RPBE on r2SCAN geometries gives dissolved Fe in purple plague (AuAl2) [Fm-3m] (rich limits set by the pure elements or spontaneous vacancies, ignoring other compounds) (remark: the same calculation in r2SCAN missed its lab check; this route is in doubt) an equilibrium activation energy for diffusion by the Al vacancy mechanism, relative to its most stable site (Au-rich limit) of 1.60 eV and an equilibrium E_a for Al-vacancy-assisted diffusion from the ground-state site, Al-rich of 3.90 eV.